Computed values

Calculations on CH3C(C)C(CH2)CH3(ads) → CH3C(C)C(CH)CH3(ads) + H(ads) on the Ru(0001) surface with harmonic transition-state theory on optB88-vdW//rev-vdW-DF2 (remark: the same calculation in rev-vdW-DF2 missed its lab check on barriers) yield a log10 of the forward rate constant in s⁻¹ (200 °C) of 11.3, a log10 of the forward rate constant in s⁻¹ (300 °C) of 11.6, a log10 of the forward rate constant in s⁻¹ (400 °C) of 11.9 and a log10 of the backward rate constant in s⁻¹ (300 °C, per site at unit coverages) of 6.3. Calculations on CCHCHCC(ads) → CHCC(ads) + CHC(ads) on Mo(110) with harmonic transition-state theory on optB88-vdW//rev-vdW-DF2 (remark: the same calculation in rev-vdW-DF2 missed its lab check on barriers) yield a log10 of the forward rate constant in s⁻¹ (200 °C) of 1.7, a log10 of the forward rate constant in s⁻¹ (300 °C) of 3.7, a log10 of the forward rate constant in s⁻¹ (400 °C) of 5.1 and a log10 of the backward rate constant in s⁻¹ (300 °C, per site at unit coverages) of 0.8. Calculations on the reaction Rh(C2H4)2(Cp)* → Rh(cyclo[CCHCHCHCH])(C2H4)2* + H* on Rh(111) precovered with 5.7 NH per nm² (lateral cell area: 1.57 nm²) with harmonic transition-state theory on r²SCAN+rVV10//rev-vdW-DF2 (remark: the same calculation in rev-vdW-DF2 missed its lab check on clean surfaces' barriers; the slab's lower magnetic state isn't used; may be too fast, as any rise to the separated fragments isn't counted) yield a log10 of the forward rate constant in s⁻¹ (200 °C) of 7.1, a log10 of the forward rate constant in s⁻¹ (300 °C) of 8.1 and a log10 of the forward rate constant in s⁻¹ (400 °C) of 8.9.